crystal & symmetry & method & plasma frequency ωp along a [eV] & intraband plasma frequency for b-axis polarisation [eV] & c-axis plasma frequency [eV] & largest principal plasma frequency [eV] \\
\hline
Bi2SbSe4 & C2/m & r2SCAN+rVV10 & 2.04 & 3.14 & 2.09 & 3.14 \\
LiTa₂Se₄ & P3̄m1 & r2SCAN+rVV10 & 3.02 & 3.02 & 0.83 & 3.02 \\